Sn(100) on V2C(110) (ζ-Fe2N structure) was studied in r2SCAN+rVV10, where its W_sep equals 2.91 J/m2, its effective work of adhesion min(W_sep, 2γ_metal) equals 1.19 J/m2, its contact angle θ equals 0 degrees and its interfacial spacing d equals 1.74 Å.
Within r2SCAN+rVV10, Rh(111) on HfSiO4(101) (zircon structure) (remark: this method failed a lab check: a work of adhesion's change between two substrates) is found to have a W_sep of 1.39 J/m2, an effective work of adhesion min(W_sep, 2γ_metal) of 1.39 J/m2 and a contact angle θ of 119 degrees.